Relaxed structures from a DFT study of the aqueous cleavage of the Ge-O bond of GeF3-OSi(OH)3 (a cluster model of a silicate of Ge) by F⁻; 3 further explicit waters

They can include metastable forms and fragments. Learned potentials proposed many of the starting structures.

The reactants' complex (4 F, 1 Ge, 9 H, 7 O and 1 Si atoms, charge -1, singlet), relaxed in B3LYP-D4 in a continuum of water:
22
pbc="F F F"
O 1.613 0.776 1.066
Si 1.135 -0.748 1.305
O 2.381 -1.667 1.824
O -0.136 -0.902 2.3
O 0.705 -1.454 -0.143
Ge 1.153 -1.442 -1.794
F 1.647 0.109 -2.395
F -0.169 -1.948 -2.784
F 2.455 -2.523 -2.155
F -0.174 2.493 0.748
O -2.494 -0.214 -0.88
O -0.819 1.798 -1.681
O -2.024 0.857 1.67
H 0.909 1.506 0.943
H 2.844 -1.414 2.636
H -0.903 -0.273 2.14
H -1.857 0.446 -1.255
H -1.999 -1.047 -0.853
H -0.54 2.108 -0.774
H 0.002 1.517 -2.113
H -2.332 0.456 0.824
H -1.398 1.569 1.371

The products' complex (4 F, 1 Ge, 9 H, 7 O and 1 Si atoms, charge -1, singlet), relaxed in B3LYP-D4 in a continuum of water:
22
pbc="F F F"
O -2.703 -1.387 2.659
Si -1.7 -0.831 1.495
O -1.256 -2.14 0.589
O -2.51 0.267 0.595
O -0.338 -0.24 2.145
Ge 0.946 1.844 -1.138
F 0.768 2.227 -2.911
F 0.16 3.412 -0.67
F 2.61 2.594 -1.15
F -0.695 1.002 -1.198
O 1.175 1.22 0.578
O 1.774 0.129 -1.81
O 1.209 -2.107 -0.643
H -3.144 -0.752 3.243
H -1.927 -2.582 0.046
H -1.96 0.676 -0.112
H 1.609 -0.013 -2.757
H 2.023 1.515 0.942
H 1.854 -2.292 0.057
H 1.521 -0.733 -1.324
H 0.329 -2.133 -0.197
H 0.254 0.322 1.561

An intermediate (4 F, 1 Ge, 9 H, 7 O and 1 Si atoms, charge -1, singlet), relaxed in B3LYP-D4 in a continuum of water:
22
pbc="F F F"
O 1.901 1.168 2.69
Si 0.993 1.233 1.321
O -0.075 2.482 1.446
O 2.114 1.524 0.166
O 0.196 -0.142 1.033
Ge -1.467 -0.695 0.51
F -1.856 -1.43 2.12
F -2.244 0.918 0.977
F -3.092 -1.214 -0.146
F 1.439 -2.35 -1.226
O -0.708 -2.251 -0.204
O -1.218 0.196 -1.327
O 1.308 0.178 -2.083
H 1.437 1.205 3.539
H -1.002 2.196 1.321
H 1.925 1.126 -0.716
H 0.489 -2.305 -0.771
H -1.358 -2.755 -0.719
H -0.272 0.234 -1.67
H -1.564 1.105 -1.348
H 1.51 -0.771 -1.909
H 1.545 0.351 -3.007

An intermediate (4 F, 1 Ge, 9 H, 7 O and 1 Si atoms, charge -1, singlet), relaxed in B3LYP-D4 in a continuum of water:
22
pbc="F F F"
O 0.153 0.109 -2.958
Si 0.967 -0.56 -1.691
O 2.521 -0.843 -2.148
O 0.411 -2.06 -1.351
O 0.863 0.405 -0.399
Ge -0.1 1.845 0.174
F 1.292 2.997 0.121
F -1.231 3.13 0.79
F -0.613 2.291 -1.54
F 0.265 1.399 1.923
O 0.522 -1.164 2.767
O -1.213 -1.82 0.842
O -1.735 0.658 0.24
H -0.262 0.965 -2.725
H 2.999 -0.116 -2.573
H -0.227 -2.115 -0.6
H -0.589 -1.719 1.613
H 0.528 -0.22 2.492
H -2.444 1.023 0.795
H -1.929 -2.408 1.129
H 1.419 -1.486 2.588
H -1.596 -0.31 0.511

An intermediate (4 F, 1 Ge, 9 H, 7 O and 1 Si atoms, charge -1, singlet), relaxed in B3LYP-D4 in a continuum of water:
22
pbc="F F F"
O 2.032 -1.671 2.323
Si 0.868 -1.084 1.331
O 0.398 -2.29 0.333
O -0.399 -0.535 2.207
O 1.57 0.15 0.541
Ge 1.626 0.898 -1.064
F 0.679 2.37 -0.464
F 3.011 1.985 -1.296
F 2.617 -0.455 -1.8
F -2.099 -2.068 -0.621
O -1.463 1.678 1.022
O 0.334 0.661 -2.294
O -2.117 0.237 -1.193
H 1.831 -2.45 2.862
H -0.52 -2.263 -0.022
H -0.843 0.286 1.881
H -1.968 2.384 1.454
H -2.042 0.77 -0.361
H 0.568 -0.08 -2.878
H -0.698 2.107 0.577
H -2.125 -1.034 -0.875
H -1.259 0.406 -1.663

An intermediate (4 F, 1 Ge, 9 H, 7 O and 1 Si atoms, charge -1, singlet), relaxed in B3LYP-D4 in a continuum of water:
22
pbc="F F F"
O 0.41 2.252 -1.437
Si -0.862 1.335 -1.006
O -2.148 2.325 -1.235
O -1.06 -0.004 -1.918
O -0.652 0.894 0.562
Ge -1.505 -0.16 1.693
F 0.065 -0.548 2.556
F -2.123 0.518 3.204
F -1.699 -1.907 1.405
F -3.124 0.108 0.915
O 2.016 -1.068 0.69
O 0.067 -2.23 -0.914
O 2.767 1.158 -0.757
H 1.31 1.881 -1.222
H -3.024 1.955 -1.053
H -0.635 -0.846 -1.595
H 2.729 -1.617 1.052
H 1.425 -0.866 1.447
H -0.582 -2.475 -0.232
H 0.83 -1.886 -0.394
H 3.253 0.827 -1.528
H 2.542 0.352 -0.232

An intermediate (4 F, 1 Ge, 9 H, 7 O and 1 Si atoms, charge -1, singlet), relaxed in B3LYP-D4 in a continuum of water:
22
pbc="F F F"
O 2.175 0.08 1.16
Si 1.678 -0.348 -0.324
O 2.671 0.16 -1.515
O 1.582 -1.946 -0.568
O 0.171 0.368 -0.496
Ge -1.197 1.082 0.88
F -2.425 0.397 -0.283
F -1.111 -0.562 1.695
F -1.187 2.639 -0.061
F -2.509 1.645 1.994
O -0.469 -3.022 0.774
O 0.202 1.623 1.953
O -1.105 0.186 -2.722
H -0.265 0.308 -1.417
H 2.972 1.081 -1.505
H 0.867 -2.434 -0.074
H -0.211 -3.574 1.529
H -0.807 -2.189 1.169
H 1.542 0.705 1.619
H -1.019 0.967 -3.293
H -1.969 0.284 -2.282
H 0.412 2.551 1.768

An intermediate (4 F, 1 Ge, 9 H, 7 O and 1 Si atoms, charge -1, singlet), relaxed in B3LYP-D4 in a continuum of water:
22
pbc="F F F"
O -3.167 -0.044 0.878
Si -1.813 0.638 0.253
O -1.899 0.287 -1.367
O -1.861 2.257 0.519
O -0.446 -0.007 0.778
Ge 1.269 0.569 1.197
F 2.974 1.165 1.544
F 0.684 2.332 1.362
F 0.98 0.343 2.993
F 1.596 1.002 -0.63
O 0.998 -2.542 -1.102
O 1.89 -1.166 0.954
O 0.417 -0.444 -2.327
H -3.408 0.174 1.791
H -2.666 0.567 -1.891
H -0.99 2.592 0.825
H 0.604 -1.389 -1.885
H 0.956 0.186 -1.744
H 0.219 -3.044 -0.815
H 2.854 -1.187 1.048
H -0.537 -0.208 -2.104
H 1.346 -2.078 -0.277

A reactant or product on its own (3 F, 1 Ge, 3 H, 4 O and 1 Si atoms, singlet), relaxed in B3LYP-D4 in a continuum of water:
12
pbc="F F F"
O -0.431 0.231 -1.64
Si -0.932 0.56 -0.124
O -2.371 -0.083 0.269
O -1.135 2.136 0.207
O 0.266 -0.069 0.822
Ge 1.712 -0.985 0.685
F 2.953 -0.177 -0.208
F 1.483 -2.523 -0.072
F 2.355 -1.295 2.256
H -0.976 0.481 -2.401
H -2.523 -1.032 0.142
H -0.402 2.755 0.065
